| Formula | System | Functional | Remark | Result |
|---|---|---|---|---|
| nitrogen vacancy near the Si₃N₄/GaN(11̄00) interface | z = 2.5 Å into a-Si₃N₄ (z = 0 at interface 2), bonding neighbors: 3 Si | TASK | one site in one model; a metastable level in HSE06; not converged with the cell's size; the same calculation in HSE06 missed its lab check | transition level above valence band of GaN (+3/+2) 1.23 eV |
| vacancy on the Ga site near the interface of SiO₂ on both polar surfaces of GaN | GaN side of interface 1, the Ga-face (0001) of GaN facing SiO₂, 0.6 Å in, 3 N and 1 O neighbours | HISS | one site in one model; includes a wider rearrangement of the stack; not converged with the cell's size; the same calculation in HSE06 missed its lab check | transition level above valence band of GaN (+4/+3) 0.21 eV; transition level above valence band of GaN (+3/+1) 1.47 eV |
| oxygen vacancy near the Al₂O₃/GaN(0001) interface | depth 1.1 Å in a-Al₂O₃ from interface 1 with the Ga face (0001) of GaN | DFT-HSE06 | one site in one model; includes a wider rearrangement of the stack; a lower structure may be missing; this method missed its lab check | transition level above valence band of GaN (+2/0) 2.45 eV |